r2SCAN+rVV10 run on Zn/Zr co-substituted wurtzite Al0.75Sc0.25N with cation-site fractions of 8.33% Zn and 8.33% Zr, zero stress, one Al28Sc12Zr4Zn4N48 SQS supercell, coherent switching path through the planar layered-hexagonal structure (remark: this method missed its lab check; real films switch at far lower fields) finished: intrinsic coercive field from the path's steepest slope (forward) = 11.5 MV/cm, intrinsic coercive field from the path's steepest slope (backward) = 11.0 MV/cm
r2SCAN+rVV10 run on oxygen-deficient ferroelectric o-phase Hf0.5Zr0.5O2 (Pca2_1), uncompensated, O-site vacancy fraction 3.12%, (001) thin film, in-plane biaxial strain -2%, one Hf16Zr16O62 quasirandom supercell, homogeneous ferroelectric switching with the path passing through the tetragonal polymorph (remark: this method missed its lab check; real films switch at far lower fields) finished: intrinsic coercive field from the path's steepest slope (forward) = 16.0 MV/cm, intrinsic coercive field from the path's steepest slope (backward) = 15.1 MV/cm
DFT-LDA run on La- and Nb-codoped o-ZrO2 (Pca2₁), La at 6.25% and Nb at 6.25% of the cation sublattice, uniform cation-plane-crossing switching path through Pbcm (oxygen crosses), (001) film, ε_biax = +2%, one quasirandom Zr28La2Nb2O64 cell (remark: the same calculation in r2SCAN+rVV10 missed its lab check; real films switch at far lower fields) finished: intrinsic coercive field from the path's steepest slope (forward) = 13.2 MV/cm, intrinsic coercive field from the path's steepest slope (backward) = 13.3 MV/cm
DFT-LDA run on Li/Sc co-substituted wurtzite ZnO with cation-site fractions of 16.7% Li and 16.7% Sc, zero stress, one Zn32Li8Sc8O48 SQS supercell, coherent switching path through the planar layered-hexagonal structure (remark: the same calculation in r2SCAN+rVV10 missed its lab check; real films switch at far lower fields) finished: intrinsic coercive field from the path's steepest slope (forward) = 6.2 MV/cm, intrinsic coercive field from the path's steepest slope (backward) = 4.9 MV/cm
DFT-LDA run on w-AlN with 6.25% Zr and 2.08% compensating vacancies on the cation sublattice, (0001) layer under equibiaxial strain of +2%, one Al44Zr3N48 special quasi-random cell, domain-wall-free polarity inversion through the h-BN-like layered structure (remark: the same calculation in r2SCAN+rVV10 missed its lab check; real films switch at far lower fields) finished: intrinsic coercive field from the path's steepest slope (forward) = 19.1 MV/cm, intrinsic coercive field from the path's steepest slope (backward) = 19.1 MV/cm
r2SCAN+rVV10 run on wurtzite AlN with Zn on 16.7% of the cation sites and Si on 16.7% of the cation sites, (0001) film at +3% biaxial strain, one quasi-random Al32Zn8Si8N48 cell, uniform polarization reversal through the layered hexagonal structure (remark: this method missed its lab check; real films switch at far lower fields) finished: intrinsic coercive field from the path's steepest slope (forward) = 31.3 MV/cm, intrinsic coercive field from the path's steepest slope (backward) = 31.4 MV/cm
r2SCAN+rVV10 run on Y-doped polar orthorhombic HfO2 (Pca2₁) with Y on 6.25% of cation sites and charge-compensating vacancies on 1.56% of O sites, (001) thin film, in-plane biaxial strain 0%, one Hf30Y2O63 quasirandom supercell, homogeneous ferroelectric switching with the path passing through the tetragonal polymorph (remark: this method missed its lab check; the tetragonal structure is no minimum here, so the path may pass by others; real films switch at far lower fields) finished: intrinsic coercive field from the path's steepest slope (forward) = 14.7 MV/cm, intrinsic coercive field from the path's steepest slope (backward) = 13.0 MV/cm
DFT-LDA run on Ca-doped polar orthorhombic HfO2 (Pca2₁) with Ca on 6.25% of cation sites and charge-compensating vacancies on 3.12% of O sites, uniform cation-plane-crossing switching path through Pbcm (oxygen crosses), (111) film, ε_biax = +2%, one quasirandom Hf30Ca2O62 cell (remark: the same calculation in r2SCAN+rVV10 missed its lab check; real films switch at far lower fields) finished: intrinsic coercive field from the path's steepest slope (forward) = 22.0 MV/cm, intrinsic coercive field from the path's steepest slope (backward) = 20.3 MV/cm